Crystal, Symmetry, Case, Functional, Remark, Result, lab value
SrMg2As2, I4/mmm, -, SCAN, -, onset energy of strong light absorption (abs. coeff. 10/μm) 2.332 eV; R at 589 nm 34.79 %; refractive index at 589 nm 3.869; optical constant k at λ = 589 nm 0.163; refractive index at 193 nm 1.090; optical constant k at λ = 193 nm 2.168, -
Mg5CdO6, P-6m2, -, PBE0-1/3, -, onset energy of strong light absorption (abs. coeff. 10/μm) 6.079 eV; R at 589 nm 5.781 %; refractive index at 589 nm 1.633; optical constant k at λ = 589 nm 0.000; refractive index at 193 nm 1.794; optical constant k at λ = 193 nm 0.205, -
LiSr2NSe, P4/mmm, -, MS2, -, onset energy of strong light absorption (abs. coeff. 10/μm) 2.400 eV; R at 589 nm 22.91 %; refractive index at 589 nm 2.808; optical constant k at λ = 589 nm 0.260; refractive index at 193 nm 2.008; optical constant k at λ = 193 nm 1.386, -
AlSb2O4Br, P4/mmm, -, TASK, -, onset energy of strong light absorption (abs. coeff. 10/μm) 4.102 eV; R at 589 nm 15.49 %; refractive index at 589 nm 2.298; optical constant k at λ = 589 nm 0.000; refractive index at 193 nm 2.978; optical constant k at λ = 193 nm 1.959, -
Ba2AuInO4, P4/mmm, -, r2SCAN meta-GGA, -, onset energy of strong light absorption (abs. coeff. 10/μm) 3.674 eV; R at 589 nm 15.15 %; refractive index at 589 nm 2.275; optical constant k at λ = 589 nm 0.000; refractive index at 193 nm 1.889; optical constant k at λ = 193 nm 0.971, -
LiSrSb, P63/mmc, -, DD-RSH-CAM, -, onset energy of strong light absorption (abs. coeff. 10/μm) 2.439 eV; R at 589 nm 31.79 %; refractive index at 589 nm 3.566; optical constant k at λ = 589 nm 0.252; refractive index at 193 nm 1.151; optical constant k at λ = 193 nm 1.941, -
Sc3RbCu2O6, C2/m, -, DFT (PBEsol), doubtful: it relaxed to a cell whose proportions differ from the given one's by over 8%, onset energy of strong light absorption (abs. coeff. 10/μm) 3.223 eV; R at 589 nm 17.33 %; refractive index at 589 nm 2.427; optical constant k at λ = 589 nm 0.000; refractive index at 193 nm 2.034; optical constant k at λ = 193 nm 1.287, -
MgSn2S2Se, I4/mmm, -, PBE0, -, onset energy of strong light absorption (abs. coeff. 10/μm) 2.175 eV; R at 589 nm 37.52 %; refractive index at 589 nm 4.141; optical constant k at λ = 589 nm 0.285; refractive index at 193 nm 1.547; optical constant k at λ = 193 nm 1.943, -
RbCsO, F-43m, -, HSE06 hybrid DFT, -, onset energy of strong light absorption (abs. coeff. 10/μm) 3.867 eV; R at 589 nm 9.339 %; refractive index at 589 nm 1.880; optical constant k at λ = 589 nm 0.000; refractive index at 193 nm 1.699; optical constant k at λ = 193 nm 0.519, -
InSb2O4Br, P4/mmm, -, DFT-LDA, -, onset energy of strong light absorption (abs. coeff. 10/μm) 2.811 eV; R at 589 nm 24.39 %; refractive index at 589 nm 2.949; optical constant k at λ = 589 nm 0.080; refractive index at 193 nm 1.304; optical constant k at λ = 193 nm 1.648, -
KBaSb, P4/nmm, -, WC, -, onset energy of strong light absorption (abs. coeff. 10/μm) 1.724 eV; R at 589 nm 37.01 %; refractive index at 589 nm 3.637; optical constant k at λ = 589 nm 1.262; refractive index at 193 nm 0.857; optical constant k at λ = 193 nm 1.023, -
CsAuO2, C2/m, -, r²SCAN+rVV10, doubtful: it relaxed to a cell whose proportions differ from the given one's by over 8%, onset energy of strong light absorption (abs. coeff. 10/μm) 3.154 eV; R at 589 nm 16.94 %; refractive index at 589 nm 2.399; optical constant k at λ = 589 nm 0.012; refractive index at 193 nm 2.118; optical constant k at λ = 193 nm 1.059, -
SrMgAlNbO6, F-43m, -, HLE17, -, onset energy of strong light absorption (abs. coeff. 10/μm) 4.016 eV; R at 589 nm 14.14 %; refractive index at 589 nm 2.205; optical constant k at λ = 589 nm 0.000; refractive index at 193 nm 1.450; optical constant k at λ = 193 nm 0.566, -
RbCs2OCl, P4/mbm, -, HSE06 hybrid DFT, -, onset energy of strong light absorption (abs. coeff. 10/μm) 5.049 eV; R at 589 nm 6.570 %; refractive index at 589 nm 1.688; optical constant k at λ = 589 nm 0.034; refractive index at 193 nm 1.792; optical constant k at λ = 193 nm 0.322, -
Mg2AlNbO6, Fm-3m, -, GW (G0W0@HSE06), -, onset energy of strong light absorption (abs. coeff. 10/μm) 5.243 eV; R at 589 nm 11.59 %; refractive index at 589 nm 2.032; optical constant k at λ = 589 nm 0.000; refractive index at 193 nm 2.696; optical constant k at λ = 193 nm 1.701, -
CaBiO2I, I4mm, on the lattice of PbBiO2I, r2SCAN meta-GGA, -, onset energy of strong light absorption (abs. coeff. 10/μm) 3.234 eV; R at 589 nm 17.31 %; refractive index at 589 nm 2.425; optical constant k at λ = 589 nm 0.000; refractive index at 193 nm 2.402; optical constant k at λ = 193 nm 1.734, -
LiSrP, P63/mmc, -, DFT (PBEsol), -, onset energy of strong light absorption (abs. coeff. 10/μm) 2.133 eV; R at 589 nm 36.43 %; refractive index at 589 nm 4.002; optical constant k at λ = 589 nm 0.402; refractive index at 193 nm 1.354; optical constant k at λ = 193 nm 2.050, -
α-sodium aluminum dioxide, R-3m, -, LAK, -, onset energy of strong light absorption (abs. coeff. 10/μm) 6.718 eV; R at 589 nm 5.879 %; refractive index at 589 nm 1.640; optical constant k at λ = 589 nm 0.000; refractive index at 193 nm 1.912; optical constant k at λ = 193 nm 0.116, NaAlO2 (Pna21): refractive index = 1.566 (at 589 nm)
LiRhSe2, R-3m, -, DFT-LDA, -, onset energy of strong light absorption (abs. coeff. 10/μm) 0.954 eV; R at 589 nm 46.38 %; refractive index at 589 nm 3.794; optical constant k at λ = 589 nm 2.306; refractive index at 193 nm 1.702; optical constant k at λ = 193 nm 1.926, -
YSeCl, F-43m, -, GW (G0W0@PBE), -, onset energy of strong light absorption (abs. coeff. 10/μm) 4.363 eV; R at 589 nm 16.14 %; refractive index at 589 nm 2.343; optical constant k at λ = 589 nm 0.000; refractive index at 193 nm 2.274; optical constant k at λ = 193 nm 1.526, -
RbLi2OCl, P4/mmm, -, RS-DDH, -, onset energy of strong light absorption (abs. coeff. 10/μm) 6.332 eV; R at 589 nm 5.240 %; refractive index at 589 nm 1.594; optical constant k at λ = 589 nm 0.000; refractive index at 193 nm 1.923; optical constant k at λ = 193 nm 0.179, -
1T-stannic selenide, -, -, rVV10, -, onset energy of strong light absorption (abs. coeff. 10/μm) 1.073 eV; R at 589 nm 40.23 %; refractive index at 589 nm 3.307; optical constant k at λ = 589 nm 1.892; refractive index at 193 nm 0.880; optical constant k at λ = 193 nm 2.081, refractive index = 2.88 (along c)
SrSn2S3, I4/mmm, -, HSE06 hybrid DFT, "doubtful: the k-mesh, or the interpolation on it, may be too coarse", onset energy of strong light absorption (abs. coeff. 10/μm) 1.170 eV, -
CdBiO2I, I4mm, -, mBJ, -, onset energy of strong light absorption (abs. coeff. 10/μm) 3.624 eV; R at 589 nm 16.91 %; refractive index at 589 nm 2.397; optical constant k at λ = 589 nm 0.000; refractive index at 193 nm 2.133; optical constant k at λ = 193 nm 1.476, -